Computed values

SiAlBON glass (27.4 at.% Si, 6.2 at.% Al, 5 at.% B, 41.2 at.% O and 20.3 at.% N) | r²SCAN with HSE06's shift (remark: a learned potential made the glass) | computed Tauc optical gap: 5.243 eV | RI at 633 nm: 1.690
SiZrON glass (30.5 at.% Si, 9.6 at.% Zr, 19.2 at.% O and 40.7 at.% N) | r²SCAN with HSE06's shift (remark: a learned potential made the glass) | computed Tauc optical gap: 3.588 eV | RI at 633 nm: 2.093
hafnium lanthanum aluminum oxide glass (La/(Hf+La+Al) = 0.29, Al/(Hf+La+Al) = 0.1) | r²SCAN with HSE06's shift (remark: a learned potential made the glass) | computed Tauc optical gap: 5.515 eV | RI at 633 nm: 2.035
Si–As–Sb–Se glass (27 at.% Si, 7 at.% As, 8 at.% Sb and 58 at.% Se) | r²SCAN with HSE06's shift (remark: a learned potential made the glass; this method failed a lab check: Tauc gap, between like materials) | computed Tauc optical gap: 1.993 eV
amorphous Hf46Al35Zr19 oxide | r²SCAN with HSE06's shift (remark: a learned potential made the glass) | computed Tauc optical gap: 5.360 eV | RI at 633 nm: 2.009
(Hf0.81Zr0.19)O2 glass | r²SCAN with HSE06's shift (remark: a learned potential made the glass) | computed Tauc optical gap: 5.312 eV | RI at 633 nm: 2.110
amorphous Ta39Nb31Hf18Ge12 oxide | r²SCAN with HSE06's shift (remark: a learned potential made the glass) | computed Tauc optical gap: 4.412 eV | RI at 633 nm: 2.067
SiAlON glass (32.9 at.% Si, 8.7 at.% Al, 17.5 at.% O and 40.9 at.% N) | r²SCAN with HSE06's shift (remark: a learned potential made the glass) | computed Tauc optical gap: 4.836 eV | RI at 633 nm: 1.904
SiZrON glass (32.8 at.% Si, 7.2 at.% Zr, 19.8 at.% O and 40.2 at.% N) | r²SCAN with HSE06's shift (remark: a learned potential made the glass) | computed Tauc optical gap: 3.502 eV | RI at 633 nm: 2.045
Ge–Si–Te glass (21 at.% Ge, 19 at.% Si and 60 at.% Te) | r²SCAN with HSE06's shift (remark: a learned potential made the glass; this method failed a lab check: Tauc gap, between like materials) | computed Tauc optical gap: 0.775 eV
AlYON glass (26.6 at.% Al, 16.3 at.% Y, 42.9 at.% O and 14.3 at.% N) | r²SCAN with HSE06's shift (remark: a learned potential made the glass) | computed Tauc optical gap: 4.339 eV | RI at 633 nm: 1.939
amorphous Ga26S74 | r²SCAN with HSE06's shift (remark: a learned potential made the glass; this method failed a lab check: Tauc gap, between like materials) | computed Tauc optical gap: 2.222 eV
amorphous Hf41Zr35Al24 oxynitride with 10% N | r²SCAN with HSE06's shift (remark: a learned potential made the glass) | computed Tauc optical gap: 4.263 eV | RI at 633 nm: 2.120
SiAlON glass (37.8 at.% Si, 3.3 at.% Al, 15.3 at.% O and 43.6 at.% N) | r²SCAN with HSE06's shift (remark: a learned potential made the glass) | computed Tauc optical gap: 4.860 eV | RI at 633 nm: 1.920
SiBZrON glass (20.8 at.% Si, 12.9 at.% B, 5.5 at.% Zr, 38.3 at.% O and 22.5 at.% N) | r²SCAN with HSE06's shift (remark: a learned potential made the glass) | computed Tauc optical gap: 4.175 eV | RI at 633 nm: 1.775
silicon aluminum oxide glass (Al/(Si+Al) = 0.23) | r²SCAN with HSE06's shift (remark: a learned potential made the glass) | computed Tauc optical gap: 6.763 eV | RI at 633 nm: 1.508